Computed values

formula, case, method, remark, result
gas-phase reaction Te(OH) → Te + OH, -, CCSD(T)//PBE0-D3(BJ), not checked against measurements; spin-orbit coupling is treated only roughly, BDE_298 244.7 kJ mol⁻¹
the gas-phase reaction Sn(MeCp)2 → Sn(MeCp) + MeCp, -, PBE0-D3(BJ), not checked against measurements, "BDE_298 254.4 kJ mol⁻¹; ΔrS(298 K, 1 bar) 209 J/(mol K)"
gas-phase reaction GaMe3(PH3) → GaMe3 + PH3, -, PBE0-D3(BJ), this method missed its lab check, "BDE_298 33.2 kJ mol⁻¹; ΔrS(298 K, 1 bar) 138 J/(mol K)"
gas-phase reaction BiH → Bi + H, -, ωB97M(2)//PBE0-D3(BJ), not checked against measurements; spin-orbit coupling is treated only roughly, BDE_298 208.3 kJ mol⁻¹
gas-phase reaction Ta(OH)5 → Ta(OH)4 + OH, -, ωB97M-V//PBE0-D3(BJ), not checked against measurements, BDE_298 465.9 kJ mol⁻¹; ΔG_r at 298 K and 1 bar 417 kJ mol⁻¹; ΔG_r at 500 K and 1 bar 383 kJ mol⁻¹; ΔG_r at 700 K and 1 bar 350 kJ mol⁻¹
gas-phase reaction GeMe3(OH) → GeMe2(OH) + Me, -, CCSD(T)//PBE0-D3(BJ), -, BDE_298 338.4 kJ mol⁻¹
gas-phase reaction SbCl2(OH) → SbCl2 + OH, -, CCSD(T)//PBE0-D3(BJ), not checked against measurements, BDE_298 352.9 kJ mol⁻¹
gas-phase reaction AlMe2(NMe2) → AlMe(NMe2) + Me, -, PBE0-D3(BJ), not checked against measurements, "BDE_298 335.3 kJ mol⁻¹; ΔrS(298 K, 1 bar) 155 J/(mol K)"
gas-phase reaction Ru(PhEt)(chd) → Ru(PhEt) + chd, "PhEt: ethylbenzene, chd: 1,3-cyclohexadiene", ωB97M-V//PBE0-D3(BJ), "not checked against measurements; unsure, as CCSD(T) disagrees", BDE_298 337.2 kJ mol⁻¹; ΔG_r at 298 K and 1 bar 274 kJ mol⁻¹; ΔG_r at 500 K and 1 bar 230 kJ mol⁻¹; ΔG_r at 700 K and 1 bar 186 kJ mol⁻¹
gas-phase reaction Ir(C5Me5)(C2H4)2 → Ir(C5Me5)(C2H4) + C2H4, -, r²SCAN-D4//PBE0-D3(BJ), not checked against measurements, BDE_298 198.1 kJ mol⁻¹
gas-phase reaction Ru(CO)4(SMe2) → Ru(CO)4 + Me2S, -, PBE0-D3(BJ), this method missed its lab check, "BDE_298 115.2 kJ mol⁻¹; ΔrS(298 K, 1 bar) 171 J/(mol K)"
gas-phase reaction InH2(SMe) → InH2 + SMe, -, ωB97M-V//PBE0-D3(BJ), not checked against measurements, BDE_298 303.7 kJ mol⁻¹; ΔG_r at 298 K and 1 bar 260 kJ mol⁻¹; ΔG_r at 500 K and 1 bar 230 kJ mol⁻¹; ΔG_r at 700 K and 1 bar 200 kJ mol⁻¹
gas-phase reaction TiCl3(acac) → TiCl3 + acac, acac: acetylacetonato, ωB97M-V//PBE0-D3(BJ), "not checked against measurements; unsure, as CCSD(T) disagrees", BDE_298 345.4 kJ mol⁻¹; ΔG_r at 298 K and 1 bar 283 kJ mol⁻¹; ΔG_r at 500 K and 1 bar 240 kJ mol⁻¹; ΔG_r at 700 K and 1 bar 198 kJ mol⁻¹
the gas-phase reaction ZrI(NMe2)3 → ZrI(NMe2)2 + NMe2, -, r²SCAN-D4//PBE0-D3(BJ), not checked against measurements, BDE_298 359.7 kJ mol⁻¹
gas-phase reaction Ir(EtCp)(C2H4)2 → Ir(EtCp)(C2H4) + C2H4, -, ωB97M-V//PBE0-D3(BJ), not checked against measurements, BDE_298 198.1 kJ mol⁻¹; ΔG_r at 298 K and 1 bar 147 kJ mol⁻¹; ΔG_r at 500 K and 1 bar 112 kJ mol⁻¹; ΔG_r at 700 K and 1 bar 78 kJ mol⁻¹
gas-phase reaction Ga(tBu)3 → Ga(tBu)2 + tBu, -, PBE0-D3(BJ), not checked against measurements, "BDE_298 230.9 kJ mol⁻¹; ΔrS(298 K, 1 bar) 222 J/(mol K)"
gas-phase reaction TeMe(NiPr2) → TeMe + NiPr2, -, ωB97M(2)//PBE0-D3(BJ), not checked against measurements; spin-orbit coupling is treated only roughly, BDE_298 175.3 kJ mol⁻¹
the gas-phase reaction GeMe3(OMe) → GeMe2(OMe) + Me, -, ωB97M(2)//PBE0-D3(BJ), -, BDE_298 340.9 kJ mol⁻¹
the gas-phase reaction In(SiMe3)3 → In(SiMe3)2 + SiMe3, -, r²SCAN-D4//PBE0-D3(BJ), not checked against measurements, BDE_298 228.6 kJ mol⁻¹
the gas-phase reaction Al(NMe2) → Al + NMe2, -, CCSD(T)//PBE0-D3(BJ), not checked against measurements, BDE_298 368.3 kJ mol⁻¹
gas-phase reaction Cu(MeCp)2 → Cu(MeCp) + MeCp, -, CCSD(T)//PBE0-D3(BJ), not checked against measurements; a large T1 diagnostic, BDE_298 211.2 kJ mol⁻¹
gas-phase reaction WCl5(NMe3) → WCl5 + NMe3, -, CCSD(T)//PBE0-D3(BJ), spin-orbit coupling is treated only roughly, BDE_298 108.6 kJ mol⁻¹
the gas-phase reaction NiCl2 → NiCl + Cl, -, r²SCAN-D4//PBE0-D3(BJ), -, BDE_298 411.4 kJ mol⁻¹
gas-phase reaction GeH(NMe2)3 → GeH(NMe2)2 + NMe2, -, ωB97M(2)//PBE0-D3(BJ), not checked against measurements, BDE_298 316.3 kJ mol⁻¹